First-principles data

- SnGeSi4N8 (space group Pm), neutral Sn-on-Si antisite (site 3 of 4), 28-atom cell: PBE+D3 theoretical max. energy gap near EF 2.526 eV, theoretical energy gap between occupied and unoccupied states 2.526 eV